Calculated properties

Q: What does DFT (r2SCAN) give for an O atom (bonded to 4 In; 3.40 Å from the defect) at an O vacancy holding one H (charge +1; as H on metal; the missing O was bonded to 4 In; nearest metals In at 2.1 Å, In at 2.2 Å, In at 2.2 Å, In at 2.4 Å and In at 3.8 Å) in a-In-Zn-O (cation ratio In:Zn = 5:1) (remark: not checked against measurements; a learned potential made the glass; includes a lasting rearrangement of the glass; without the cell's charged background, about 0.2 eV higher per unit of positive charge; with the core hole its sign may differ)?
A: The initial-state O 1s binding-energy shift (relative to its element's mean in the defect-free film) is 0.11 eV and the initial-state O 1s binding-energy shift (relative to the same atom without the defect) is -0.17 eV.